Crystal, Space group, Case, Method, Result
VTi2SiC4, P3m1, on the lattice of TaTi2SiC4, HSE, "near-Fermi-level density of states (DOS, window half-width ≈ 0.2 eV) 0.200 states/eV per atom"
LiSrP, P63/mmc, -, DFT-LDA, formation enthalpy -1.05 eV per atom
rhombohedral Ca2PBr, R-3m, -, GGA-PBEsol, elastic tensor component C13 21.42 GPa; elastic tensor component C33 57.78 GPa; elastic tensor component C44 21.00 GPa; isotropic Poisson ratio (VRH) 0.243; aggregate compressional wave velocity V_P 4.799 km s⁻¹; aggregate shear-wave velocity V_S 2.795 km s⁻¹
rhombohedral ZrSHCl, R3m, "+2.4% strain along [1-100], no Poisson relaxation", DD-r2SCANH, computed smallest direct gap 3.367 eV